First-principles data

Ag2VO2(PO4) (space group C2/m) was studied in DFT-PBE, where its formation energy equals -1.6 eV/atom. AuCd (space group P31m) was studied in DFT-r2SCAN, where its formation energy equals -0.2 eV/atom. When AuCd (phase not stated) is measured, the formation enthalpy is -9.28 kcal/mol, or -0.201 eV/atom (298.15 K). BaSr2Mg3Ge3 (space group P21/m) was studied in DFT-PBE, where its formation energy equals -0.5 eV/atom. Within DFT-r2SCAN, CsSrCrUO6 (space group F-43m) is found to have a formation energy of -2.8 eV/atom. Within DFT-r2SCAN, RbTaF6 (space group P63/mmc) is found to have a formation energy of -3.5 eV/atom. BaPtH6 (space group R-3m) was studied in r²SCAN+rVV10, where its formation energy equals -0.6 eV/atom. RbBe2CN3 (space group C2) was studied in r²SCAN+rVV10, where its formation energy equals -0.8 eV/atom. Within DFT-r2SCAN, Li14Si3O13 (space group C2) is found to have a formation energy of -2.5 eV/atom. white tin (Sn) (NSP calculation) was studied in r²SCAN+rVV10, where its formation energy equals 0.1 eV/atom. As measured, Sn (grey tin, Fd-3m) has a formation enthalpy of -2.09 kJ/mol (298 K, relative to white tin). NbMo2O8 (space group Cm) was studied in DFT-r2SCAN, where its formation energy equals -2.3 eV/atom. Within DFT-r2SCAN, Co2ReO6 (space group P42/mnm) is found to have a formation energy of -1.5 eV/atom. Li5CoN3 (space group C2/m) (NSP calculation) was studied in DFT-r2SCAN, where its formation energy equals -0.4 eV/atom.